## Rb2AsF5 (I4mm, #107)
LDA results
incompressibility: 25 GPa

## In3AlAs3Sb (Pmm2)
PBEsol results
incompressibility: 54 GPa

## ZrRhPtAu (Pmmm, #47)
PBEsol results
incompressibility: 224 GPa

## Hf2Pd3Ag (P4mm, #99)
HSE06 results
incompressibility: 156 GPa

## Rb2La2SSe3 (P3m1, #156)
PBEsol results
incompressibility: 36 GPa

## CoNi2Ru (I4/mmm, #139)
PBEsol results
incompressibility: 274 GPa

## PtSi2 (Fm-3m)
PET-OMAD-S (machine-learned potential) results
incompressibility: 150 GPa

## LaNiAl4Ge2 (R-3m, #166)
PBEsol results
incompressibility: 90 GPa

## Y2SiTe (P4/mmm)
PBEsol results
incompressibility: 71 GPa

## GeO2 (Pna2_1, #33)
r2SCAN results
incompressibility: 22 GPa
measured: GeO2 (rutile, P42/mnm): bulk modulus 258 GPa (K' assumed 7)

## Rb2CdZnSb2 (P-6m2, #187)
BEEF-vdW results
incompressibility: 20 GPa

## TiZnNi6 (Cmmm, #65)
SevenNet-0 (machine-learned potential) results
incompressibility: 200 GPa

## B2Al2PAs3 (Cm, #8)
PET-OMat-S+D3(BJ) (machine-learned potential) results
incompressibility: 90 GPa

## VCu4 (C2/m, #12)
r2SCAN results
remark: not the ground state
incompressibility: 149 GPa

## Mg3YZn4 (P4/mmm, #123)
PBEsol results
incompressibility: 60 GPa

## LiLu2AuO2Te2 (P-4m2, #115)
MACE-MPA-0 (machine-learned potential) results
incompressibility: 60 GPa

## Sr2CdPSb (Cmc2_1, #36)
PET-OMat-S (machine-learned potential) results
incompressibility: 33 GPa

## Ba4Te3O (Pm-3m)
PET-OMAD-S (machine-learned potential) results
incompressibility: 34 GPa

## LaMgPtGe2 (I-4m2, #119)
PBEsol results
incompressibility: 102 GPa

## MgZnPbSnS4 (P2/m, #10)
MACE-MPA-0 (machine-learned potential) results
incompressibility: 66 GPa

## Sr4MgTe5 (I4/mmm, #139)
PBEsol results
incompressibility: 37 GPa

## LiSrP (P4/nmm, #129)
PBEsol results
incompressibility: 47 GPa

## Li6YLuBi4 (C2/m, #12)
PET-OMAD-S (machine-learned potential) results
incompressibility: 38 GPa

## RbBe4As3 (P4/mmm)
MACE-MPA-0+D3(BJ) (machine-learned potential) results
incompressibility: 47 GPa